First-principles data

PET-MAD predicts that the (100) facet of Ru$_2$MoTiP$_2$ (P2$_1$/m) has an adsorption energy of intact N$_2$ from a machine-learned potential, with geometries optimized by the same potential of -1.23 eV. r2SCAN predicts that Cu2MgS2 (P41212) has a magnetization M of 0.00 μ_B/atom. r2SCAN predicts that olivine-type Ca$_2$SiSe$_4$ has a ρ of 3.54 g/cc, an energy relative to competing phases of 1 meV/atom and a cohesive energy E$_c$ of 4.26 eV/atom. r2SCAN predicts that DyHfGa6 (Fm-3m) has a volume per atom of 17.8 Å3/atom. r2SCAN gives AuPdBa$_2$ (Fm$\bar{3}$m) a ρ of 7.93 g/cc, an energy relative to competing phases of 40 meV/atom, a cohesive energy E$_c$ of 3.55 eV/atom and a DOS at the Fermi level of 0.48 per eV per atom. r2SCAN predicts that NiBaP (Pnma) has a magnetization M of 0.00 μ_B/atom. r2SCAN gives BiIn$_2$Ni$_2$ (P$\bar{3}$m1) a ρ of 8.96 g/cc, an energy relative to competing phases of 63 meV/atom, a cohesive energy E$_c$ of 3.39 eV/atom and a DOS at the Fermi level of 0.36 per eV per atom. GW (G₀W₀@r²SCAN) predicts that Ca$_9$Sr$_2$O$_{11}$ (P$\bar{1}$) has a calculated energy gap of 6.28 eV. r2SCAN predicts that AgBaAs (P$\bar{6}$m2) has a magnetization M of 0.00 μ_B/atom. RPBE predicts that the (0001) surface of TiV2Ru5Ge2 (R-3m) has a N adsorption energy (RPBE) of -0.93 eV. HSE06+D3 predicts that ZnThAsN (P4/nmm) has a calculated smallest direct band-gap energy E$_g$,dir of 0.88 eV, a ρ of 8.96 g/cc and an energy relative to competing phases of -179 meV/atom. r²SCAN+rVV10 gives MgI$_2$ (P$\bar{3}$m1) an E$_{exf}$ of 10.0 meV/Å². a hydrogen-like model (on r²SCAN's band mass) gives the Sc$_{Zr}$ defect in bixbyite-type Zr$_2$ON$_2$ (Ibca) (remark: a hydrogen-like estimate) an acceptor ionization energy ΔE$_A$ from the valence band edge of 0.01 eV and an ionisation energy of the defect's deepest level with respect to the closer band edge of 0.01 eV. PBE gives the (10$\bar{1}$1) facet of Co$_3$Ni$_6$S$_8$ (R$\bar{3}$m) (no spin) a specific surface energy of 0.63 J/m². VASP (PBEsol) gives tantalum-doped WS$_2$ with a dopant concentration of 10^20.6 cm⁻³, grown at 1100 °C and anion share 0.3 a log₁₀(p/cm⁻³) of 20.60, a log₁₀(solubility/cm⁻³) of 20.97 and a chemical-potential supersaturation of -0.303 eV. r²SCAN+rVV10 predicts that Si2O3Cl2 (P321) has a magnetization M of 0.00 μ_B/atom. Our DFT code (PBEsol) gives AlN: AlN with 2 Ge added, and 2 Al and 1 N removed, in charge state +1, structure 6ea58e an energy relative to the starting structure of -1.20 eV. HSE06 predicts that CsPaO3 (Pm-3m) has a calculated smallest direct band-gap energy E$_g$,dir of 4.95 eV. G₀W₀@r²SCAN predicts that CdNa$_2$Cl$_4$ (Pbam) has a quasi-particle gap from single-shot GW of 6.53 eV. r2SCAN predicts that Cr$_2$La$_3$N$_6$ (C2/m) has a magnetization M of 0.11 μ_B/atom. In the lab, HgTe (F-43m) shows a formation enthalpy of -7.6 kcal/mol (298 K). PBE gives zincblende HgTe a formation enthalpy of -0.17 eV/atom. Our DFT code (PBE) gives the TiC/AlN/GaN heterostructure under −2% strain with a 14-monolayer barrier and In in plane 5 of the channel (remark: planes in order from the GaN) a n$_s$ of 17.2 10¹²/cm², an avg. barrier height of 2.35 eV, a minimum nitride-plane buckling Δz$_{min}$ of 0.61 Å, a depth of the electron gas of 10.4 Å and a subband spacing of 0.981 eV. r2SCAN gives L12 ZnPt$_3$ a magnetization M of 0.00 μ_B/atom. Our DFT code (r²SCAN) predicts that ZnTe, doped with 10^15.87 cm⁻³ Cu and 10^16 cm⁻³ Cl, grown at 1000 °C with anion share 1 has a log₁₀(p/cm⁻³) of 19.47, an acceptor level E$_A$ of 0.0873 eV, a log₁₀(solubility/cm⁻³) of 20.68 and a chemical-potential supersaturation of -0.360 eV.